First-principles data

Q: What does SCAN give for YNiHgSn2 in I-4m2?
A: The density of states N(E) averaged over approximately E_F ± 0.2 eV is 0.258 states/eV per atom.

Task: estimate the WC result for trigonal Cu1 Pd1 in P3m1, #156.
Answer: density of states N(E) averaged over approximately E_F ± 0.2 eV 0.596 states/eV per atom and avg. Fermi velocity v_F 5.221 10⁵ m/s

Task: estimate the DFT-LDA result for monoclinic Al3 As1 In1 N3 in Pm, #6.
Answer: density of states N(E) averaged over approximately E_F ± 0.2 eV 0.072 states/eV per atom

Task: estimate the GGA-PBEsol result for tetragonal Ca1 Mg1 Zn1 in I4mm, #107.
Answer: density of states N(E) averaged over approximately E_F ± 0.2 eV 0.512 states/eV per atom, avg. Fermi velocity v_F 6.232 10⁵ m/s, intraband plasma frequency ω_p (isotropic average) 5.607 eV, bare in-plane plasma frequency ω_p,ab 5.614 eV, Drude ħω_p (c-axis component) 5.593 eV and direction-averaged ρλ 12.34 10⁻¹⁶ Ω m²

Task: estimate the r2SCAN+D3(BJ)+SOC result for cubic Al1 Nb6 Re1 in Pm-3, #200.
Answer: density of states N(E) averaged over approximately E_F ± 0.2 eV 0.622 states/eV per atom

Task: estimate the r²SCAN result for tetragonal Ag1 Mn1 Se2 in I-42d, #122 (remark: not the ground state).
Answer: density of states N(E) averaged over approximately E_F ± 0.2 eV 0.910 states/eV per atom and max. atomic spin moment m_s 4.078 μ_B

Task: estimate the WC result for SrSn in Cmcm.
Answer: density of states N(E) averaged over approximately E_F ± 0.2 eV 0.484 states/eV per atom and avg. Fermi velocity v_F 4.074 10⁵ m/s

Q: What does HISS give for hexagonal Cu2 La1 Mg1 in P63/mmc, #194?
A: The density of states N(E) averaged over approximately E_F ± 0.2 eV is 0.619 states/eV per atom.

Q: What does HISS+SOC give for orthorhombic Ge2 Ir3 Pt1 Si2 in Amm2, #38?
A: The density of states N(E) averaged over approximately E_F ± 0.2 eV is 0.363 states/eV per atom.

Task: estimate the HISS result for orthorhombic Ag1 Cd3 in Cmmm, #65.
Answer: density of states N(E) averaged over approximately E_F ± 0.2 eV 0.228 states/eV per atom and avg. Fermi velocity v_F 12.87 10⁵ m/s

Q: What does rev-vdW-DF2 give for orthorhombic N1 Sc2 Zr1 in Immm, #71?
A: The density of states N(E) averaged over approximately E_F ± 0.2 eV is 0.900 states/eV per atom and the avg. Fermi velocity v_F is 2.747 10⁵ m/s.

Q: What does r²SCAN give for Zr3In3Al2 in P-62m?
A: The density of states N(E) averaged over approximately E_F ± 0.2 eV is 0.575 states/eV per atom.

Q: What does HSE give for hexagonal Ga2 Sb1 in P63/mmc, #194 (-1.2% [0001] uniaxial strain) (remark: doubtful)?
A: The density of states N(E) averaged over approximately E_F ± 0.2 eV is 0.295 states/eV per atom and the strain energy per atom is 1.177 meV per atom.

Task: estimate the OFR2 result for hexagonal Al1 C2 V4 Zn1 in P-6m2, #187 (in the V4AuAlC2 lattice).
Answer: density of states N(E) averaged over approximately E_F ± 0.2 eV 0.606 states/eV per atom

Task: estimate the r2SCAN+rVV10 result for monoclinic Au4 Hf1 Mn1 in C2/m, #12.
Answer: density of states N(E) averaged over approximately E_F ± 0.2 eV 0.312 states/eV per atom, spin polarization around the Fermi energy 23.42 % and max. atomic spin moment m_s 4.336 μ_B

Q: What does MS-PBEl give for Ga3NAs2 in P3m1 (at 3 GPa)?
A: The density of states N(E) averaged over approximately E_F ± 0.2 eV is 0.087 states/eV per atom.

Task: estimate the r2SCAN+SOC result for hexagonal As1 N2 Si1 Ti4 in P-6m2, #187 (in the Ti4AuSiN2 lattice).
Answer: density of states N(E) averaged over approximately E_F ± 0.2 eV 0.531 states/eV per atom

Task: estimate the DFT-LDA result for orthorhombic Mo2 W1 in Cmme, #67 (in the NbMo2 lattice).
Answer: density of states N(E) averaged over approximately E_F ± 0.2 eV 0.602 states/eV per atom

Task: estimate the OFR2 result for orthorhombic Nb1 Pd1 W1 Zr1 in Immm, #71 (+2% [010] uniaxial strain).
Answer: density of states N(E) averaged over approximately E_F ± 0.2 eV 0.855 states/eV per atom

Q: What does GGA-PBEsol give for Pt2Mo-type MoNi2?
A: The density of states N(E) averaged over approximately E_F ± 0.2 eV is 0.716 states/eV per atom, the avg. Fermi velocity v_F is 3.846 10⁵ m/s, the G_Hill is 105.3 GPa, the Hill Young's modulus E_H is 278.2 GPa, the Poisson's ratio (Voigt–Reuss–Hill average) is 0.321 and the longitudinal wave velocity of the polycrystalline aggregate is 6.343 km s⁻¹.

Q: What does GGA-PBEsol give for L12 Pt3Sn (+1% isotropic strain within the (001) plane)?
A: The density of states N(E) averaged over approximately E_F ± 0.2 eV is 0.304 states/eV per atom, the avg. Fermi velocity v_F is 3.162 10⁵ m/s, the strain energy per atom is 2.485 meV per atom and the mean in-plane normal stress in the tension-positive convention is 2.350 GPa.

Task: estimate the TM result for B2 MnPd in Pm-3m, #221 (-1.2% isotropic strain within the (001) plane) (remark: not the ground state).
Answer: density of states N(E) averaged over approximately E_F ± 0.2 eV 0.514 states/eV per atom, spin polarization around the Fermi energy -47.98 %, max. atomic spin moment m_s 3.959 μ_B and mean in-plane normal stress in the tension-positive convention 0.596 GPa
In experiments on unstrained MnPd (P4/mmm), the ordered moment is 4.4 μB (for Mn, neutron diffraction).

Q: What does r²SCAN give for cubic Cd1 Ga1 Sc2 in Fm-3m, #225?
A: The density of states N(E) averaged over approximately E_F ± 0.2 eV is 0.720 states/eV per atom and the avg. Fermi velocity v_F is 3.052 10⁵ m/s.

Q: What does r²SCAN give for CrB-type YGe in Cmcm?
A: The density of states N(E) averaged over approximately E_F ± 0.2 eV is 0.457 states/eV per atom, the avg. Fermi velocity v_F is 4.985 10⁵ m/s, the intraband plasma frequency ω_p (isotropic average) is 3.874 eV and the direction-averaged ρλ is 18.28 10⁻¹⁶ Ω m².